Calculated properties

According to r2SCAN, SiGe(100) contacted by NbGa<sub>3</sub> has an interface energy per unit area of 1.22 J/m^2. According to r²SCAN+rVV10, a trigonal Ag<sub>2</sub>F(01-11)/trigonal MgBr<sub>2</sub>(0001) stack has a closest atomic contact across the interface of 3.07 Å and an interface dipole of 0.73 eV. At the r²SCAN+rVV10 level, tetragonal AlInP<sub>2</sub>(112) [zincblende (110)] deposited on tetragonal ZnGeAs<sub>2</sub>(110), coincidence cell 2 (remark: not checked against measurements) shows a VBO (AlInP<sub>2</sub> − ZnGeAs<sub>2</sub>) of -0.67 eV and a CBO (AlInP<sub>2</sub> − ZnGeAs<sub>2</sub>) of 0.54 eV. At the r²SCAN+rVV10 level, a rhombohedral LaAlO<sub>3</sub>(01-12)/fcc Cu(100) stack (remark: an idealized interface; this method failed its lab check) shows a reciprocal of the frozen-ion interface capacitance per unit area of 2.7 m²/F and an interface contribution to EOT (frozen ions) of 0.9 Å. At the r²SCAN+rVV10 level, a trigonal NiTe<sub>2</sub>(0001)/orthorhombic Sc<sub>2</sub>S<sub>3</sub>(001) stack (remark: this method failed a lab check: work of separation) shows a separation work of 0.42 J/m^2. According to r²SCAN+rVV10 with HSE06 band edges, hexagonal Si<sub>3</sub>N<sub>4</sub>(11-20) deposited on zinc-blende ZnTe(110) has a VBO (Si<sub>3</sub>N<sub>4</sub> − ZnTe) of -2.47 eV and a CBO (Si<sub>3</sub>N<sub>4</sub> − ZnTe) of 1.29 eV. At the r²SCAN+rVV10 with HSE06 band edges level, tetragonal NaMgAs(001) deposited on hexagonal BeO(10-10) shows a VBO (NaMgAs − BeO) of 3.99 eV and a CBO (NaMgAs − BeO) of -3.85 eV. According to r²SCAN+rVV10, a rhombohedral Zr<sub>3</sub>O(0001)/γ-Bi<sub>2</sub>MoO<sub>6</sub>(120) stack has a closest atomic contact across the interface of 1.95 Å and an interface dipole of -0.30 eV. According to r²SCAN with HSE06 band edges, Si(100) contacted by PtSi, with Bi segregated at the interface (remark: this method failed its lab check) has a barrier height Φ<sub>Bn</sub> of 0.65 eV and a barrier height Φ<sub>Bp</sub> of 0.47 eV. At the r²SCAN+rVV10 with HSE06 band edges level, cubic CoAl<sub>2</sub>O<sub>4</sub>(111) deposited on rhombohedral RbTmO<sub>2</sub>(0001) (remark: 4f levels left out) shows a VBO (CoAl<sub>2</sub>O<sub>4</sub> − RbTmO<sub>2</sub>) of -1.98 eV and a CBO (CoAl<sub>2</sub>O<sub>4</sub> − RbTmO<sub>2</sub>) of -2.01 eV. At the r²SCAN with HSE06 band edges level, CdSe(0001) contacted by CoSi<sub>2</sub> (remark: this method failed a lab check: a barrier's change between two contacts on one III–V crystal; this method failed a lab check: a barrier's change between two nitrides or other such compounds on Si or Ge) shows a barrier height Φ<sub>Bn</sub> of 0.35 eV and a barrier height Φ<sub>Bp</sub> of 1.06 eV. According to r2SCAN, crystalline Nb<sub>3</sub>Cd/a-HfO<sub>2</sub>, interfacial oxygen 2 nm⁻² (remark: a learned potential made the glass) has a separated-electrode WF of 4.029 eV and an unrelaxed W<sub>ad</sub> of 2.557 J/m^2.